Crystal  Space group  Case  Theory  Result
4H-SiC  P63mc  Pb on Si's site, 4H polytype, hexagonal (h) Si site, neutral  r2SCAN  on-site force constant of Pb (softest direction) 23.5 eV/Å²; on-site force constant of Pb (intermediate direction) 24.1 eV/Å²; on-site force constant of Pb (stiffest direction) 24.1 eV/Å²
zinc-blende Ge0.5Si0.5  -  Pb replacing Si (Pb_Si), ordered model, neutral  PBEsol  on-site force constant of Pb (in any direction) 10.7 eV/Å²